Computed values

When KLuO<sub>2</sub> in P6<sub>3</sub>/mmc is calculated with TASK, the directionally averaged hole effective mass (harmonic mean) is 1.420 m_0.
When Sr<sub>4</sub>SeTe<sub>2</sub>S in Cmmm is calculated with TASK, the directionally averaged hole effective mass (harmonic mean) is 0.497 m_0.
We ran revTPSS on Ca<sub>2</sub>AlTaO<sub>6</sub> in Fm-3m and found that its directionally averaged hole effective mass (harmonic mean) is 1.113 m_0.
We ran r2SCAN on Zn4AlGa3O10 in Fmm2 and found that its directionally averaged hole effective mass (harmonic mean) is 2.758 m_0.
When NaLi3Se2 in P-4m2 is calculated with TASK, the directionally averaged hole effective mass (harmonic mean) is 0.894 m_0.
We ran PBEsol on BeZnCd2SeTe3 in Amm2 and found that its directionally averaged hole effective mass (harmonic mean) is 0.192 m_0, its modulus of rigidity (Hill average) is 20.83 GPa, its Hill-averaged Young's modulus is 54.90 GPa, its highest Γ-point phonon frequency of the simulation cell is 448.7 1/cm, its BeZn<sub>3</sub>SeTe<sub>3</sub>–BeCd<sub>3</sub>SeTe<sub>3</sub> mixing energy (Amm2 endmembers as reference) is 8.050 meV/atom and its ν (Hill average) is 0.318.
We ran r2SCAN on KLuTe2 in R-3m and found that its directionally averaged hole effective mass (harmonic mean) is 0.333 m_0.
When Ba3OTe2 in P-3m1 is calculated with PBEsol, the directionally averaged hole effective mass (harmonic mean) is 0.406 m_0.
When AcLaTl2Se4 in P2/m is calculated with HSE12s, the directionally averaged hole effective mass (harmonic mean) is 0.306 m_0, the modulus of rigidity (Hill average) is 19.69 GPa, the Hill-averaged Young's modulus is 49.98 GPa, the ν (Hill average) is 0.269, the polycrystalline longitudinal sound velocity is 3.038 km s⁻¹ and the polycrystalline transverse sound velocity is 1.708 km s⁻¹.
When Be4Br6ICl in P1 is calculated with rVV10 (remark: doubtful), the directionally averaged hole effective mass (harmonic mean) is 1.335 m_0.
We ran r2SCAN on InAl<sub>4</sub>As<sub>2</sub>Sb<sub>3</sub> in Cm and found that its directionally averaged hole effective mass (harmonic mean) is 0.207 m_0.
We ran PBEsol on GaAl<sub>4</sub>N<sub>5</sub> in I4/m and found that its directionally averaged hole effective mass (harmonic mean) is 0.584 m_0, its modulus of rigidity (Hill average) is 207.2 GPa, its Hill-averaged Young's modulus is 490.0 GPa, its C<sub>11</sub> is 483.1 GPa and its C<sub>12</sub> is 114.9 GPa.
When silver(I) cyanide in P6mm is calculated with rVV10 (remark: doubtful: it relaxed to a cell whose proportions differ from the given one's by over 8%), the directionally averaged hole effective mass (harmonic mean) is 1.352 m_0, the C<sub>11</sub> is 24.21 GPa, the C<sub>12</sub> is 9.49 GPa, the C<sub>13</sub> is 6.18 GPa and the C<sub>33</sub> is 468.0 GPa.
When Sr<sub>2</sub>Y<sub>2</sub>CuAgSe<sub>6</sub> in Amm2 is calculated with r2SCAN+SOC, the directionally averaged hole effective mass (harmonic mean) is 0.514 m_0.
When ScGaAl<sub>2</sub>N<sub>4</sub> in R3m is calculated with AM05, the directionally averaged hole effective mass (harmonic mean) is 0.746 m_0.
We ran r2SCAN on LiFeF<sub>4</sub> in I-4 (remark: doubtful) and found that its directionally averaged hole effective mass (harmonic mean) is 4.838 m_0.
We ran PBEsol on AgTlSnCl<sub>5</sub>F in P1 (remark: doubtful) and found that its directionally averaged hole effective mass (harmonic mean) is 5.304 m_0.
We ran PBEsol on SrPb4SeS4 in Imm2 (remark: doubtful) and found that its directionally averaged hole effective mass (harmonic mean) is 0.200 m_0.
When tetragonal KCsLiVTe4 in I-4 is calculated with r2SCAN (remark: doubtful), the directionally averaged hole effective mass (harmonic mean) is 2.114 m_0.
We ran r2SCAN on In3Ga2N5 in R3m and found that its directionally averaged hole effective mass (harmonic mean) is 0.144 m_0.
When Au3TaSe4 in P-43m is calculated with PBEsol, the directionally averaged hole effective mass (harmonic mean) is 0.402 m_0, the modulus of rigidity (Hill average) is 17.76 GPa, the Hill-averaged Young's modulus is 45.59 GPa, the C<sub>11</sub> is 68.27 GPa and the C<sub>12</sub> is 18.56 GPa.
We ran r2SCAN on HgZn<sub>4</sub>SeTe<sub>4</sub> in Cm and found that its directionally averaged hole effective mass (harmonic mean) is 0.411 m_0.
When CsAgLi<sub>2</sub>Sn<sub>2</sub>S<sub>4</sub> in Cm is calculated with PBEsol (remark: doubtful), the directionally averaged hole effective mass (harmonic mean) is 1.874 m_0.
We ran r2SCAN+D4 on Ag2LiInBr2Cl4 in P1 (remark: doubtful) and found that its directionally averaged hole effective mass (harmonic mean) is 1.595 m_0.